DFT results

Q: What does RPBE on rescaled r2SCAN geometries give for boron trapped by the carbon vacancy in NbC (No. 225) (B next to 6 Nb) (remark: not checked against measurements)?
A: The interstitial B–vacancy binding energy without zero-point correction (positive = attractive) is 2.99 eV and the zero-point-corrected vacancy binding energy E_bind of interstitial B (ZPE from r2SCAN, positive when binding is favorable) is 3.00 eV.